SiF2(CH3)2 + Al(CH3)3 → SiF(CH3)3 + Al(CH3)2F ligand-exchange transition state in the gas phase, on the singlet potential energy surface by ωB97X-D3(BJ) → absolute frequency of the imaginary mode 227 cm^-1, net charge of the first reactant fragment from Hirshfeld population analysis 0.05 e
the transition state of the gas-phase abstraction Si(CH3)4 + NH2 → Si(CH2)(CH3)3 + NH3, doublet path by ωB97X-D3(BJ) → absolute frequency of the imaginary mode 1783 cm^-1, net charge of the first reactant fragment from Hirshfeld population analysis 0.05 e, fragment spin population of reactant 1 0.47
the transition state of the gas-phase protolysis Ru(CH3)Cp(CO)2 + HCl → Ru(CH3)Cl(CO)2 + CpH, singlet path by ωB97X-V → absolute frequency of the imaginary mode 118 cm^-1, net charge of the first reactant fragment from Hirshfeld population analysis -0.06 e
activated complex in the gas-phase protolytic reaction between RuCl4 and HCOOH that yields Ru(HCOO)Cl3 and HCl, on the singlet potential energy surface by ωB97X-D3(BJ) → absolute frequency of the imaginary mode 105 cm^-1, net charge of the first reactant fragment from Hirshfeld population analysis 0.10 e
activated complex in the gas-phase protolytic reaction between Nb(CH3O)2Cl3 and CH3OH that yields Nb(CH3O)3Cl2 and HCl, on the singlet potential energy surface by ωB97X-D3(BJ) → absolute frequency of the imaginary mode 288 cm^-1, net charge of the first reactant fragment from Hirshfeld population analysis 0.05 e
activated complex in the gas-phase protolytic reaction between SiH2ClOH and H2O that yields SiH2(OH)2 and HCl, on the singlet potential energy surface by ωB97X-D3(BJ) → absolute frequency of the imaginary mode 131 cm^-1, net charge of the first reactant fragment from Hirshfeld population analysis -0.28 e
transition state of the gas-phase protolysis SiH(N(CH3)2)3 + N2H4 → Si(N(CH3)2)3(NHNH2) + H2, on the singlet potential energy surface by ωB97X-D3(BJ) → absolute frequency of the imaginary mode 1277 cm^-1, bond length d_Si–H of the additional bond between the two reacting species 1.99 Å, Mayer bond order of the additional Si–H bond between the two reactants 0.16, net charge of the first reactant fragment from Hirshfeld population analysis -0.12 e
the transition state of the gas-phase protolysis Mo((CH3)3CN)2Cl2 + CH3OH → Mo((CH3)3CN)2(CH3O)Cl + HCl, singlet path by ωB97X-D3(BJ) → absolute frequency of the imaginary mode 384 cm^-1, net charge of the first reactant fragment from Hirshfeld population analysis 0.00 e
TiBr4 + In(CH3)3 → Ti(CH3)Br3 + In(CH3)2Br ligand-exchange transition state in the gas phase, on the singlet potential energy surface by ωB97X-D3(BJ) → absolute frequency of the imaginary mode 79 cm^-1, net charge of the first reactant fragment from Hirshfeld population analysis 0.11 e
the transition state of the gas-phase abstraction SnCl4 + GeH3 → SnCl3 + GeH3Cl, doublet path by ωB97X-D3(BJ) → absolute frequency of the imaginary mode 284 cm^-1, bond length d_Sn–Ge of the additional bond between the two reacting species 5.08 Å, Mayer bond order of the additional Sn–Ge bond between the two reactants 0.12, net charge of the first reactant fragment from Hirshfeld population analysis -0.10 e, fragment spin population of reactant 1 0.38
transition state of the gas-phase oxygen transfer WCp2 + N2O → WOCp2 + N2, triplet pathway by ωB97X-D3(BJ) → absolute frequency of the imaginary mode 373 cm^-1, bond length d_W–N of the additional bond between the two reacting species 2.49 Å, Mayer bond order of the additional W–N bond between the two reactants 0.34, net charge of the first reactant fragment from Hirshfeld population analysis 0.38 e, fragment spin population of reactant 1 1.07
transition state of the gas-phase protolysis Ti(CH3CH(CH3)O)4 + CH3OH → Ti(CH3CH(CH3)O)3(CH3O) + CH3CH(CH3)OH, on the singlet potential energy surface by ωB97X-D3(BJ) → absolute frequency of the imaginary mode 885 cm^-1, net charge of the first reactant fragment from Hirshfeld population analysis 0.00 e